Simulation summary

HSE run on SnGaSbTe4, isolated sheet (remark: doubtful) finished: E_vac − E_CBM = 4.4 eV
r²SCAN run on cubic Li2LaCd (space group Fm-3m, no. 225) finished: density of states N(E) averaged over approximately EF ± 0.2 eV = 1.047 states/eV per atom, average band velocity magnitude at EF = 2.941 10⁵ m/s